Calculated properties

formula; symmetry; theory; states at Fermi level [per eV per atom]
Co1 Ni1 O3; R-3, #148; r2SCAN+rVV10; 0.361
Ni3 Sm1 Sn2; P6/mmm, #191; GGA-PBE; 0.73
Be5 Zn1 Zr3; P-62m, #189; GGA-PBEsol; 0.60
Cr3 Fe2 K2 O9; P-3m1, #164; r2SCAN+U; 0.127
Fe3 O8 Zn3; C2/m, #12; r2SCAN+U; 0.16
Y4Ni4Si7; Cmcm; r2SCAN meta-GGA; 0.408
ZrZn; Pm-3m; r2SCAN+rVV10; 0.154
Mo1 Si4 W1; Cccm, #66; r2SCAN meta-GGA; 0.02
Pd1 Sr2; Pnma, #62; r2SCAN meta-GGA; 0.377
Fe2 N3 Sr1; Cmc21, #36; r2SCAN meta-GGA; 0.45
B2 Rh3 Y1; P6/mmm, #191; r2SCAN meta-GGA; 0.366
Al2 Fe1 Mn5; P-4m2, #115; r2SCAN+rVV10; 0.53
Ca1 Ge1 Ni1; Pnma, #62; r2SCAN meta-GGA; 0.633
Mn4Co4N; I4/mmm; r2SCAN meta-GGA; 0.537
Cd3 O14 Sb5; R-3m, #166; r2SCAN meta-GGA; 0.076
N2 O1 U3; C2/m, #12; r2SCAN meta-GGA; 0.70
Ge2 Pa1 Si1; P4/mmm, #123; r2SCAN meta-GGA; 0.596
PbTcO4; I41/a; r2SCAN meta-GGA; 0.11
As1 Co3 Mn2; P-3m1, #164; r2SCAN meta-GGA; 0.31
magnesium silver antimonide; P4/nmm, #129; r2SCAN meta-GGA; 0.292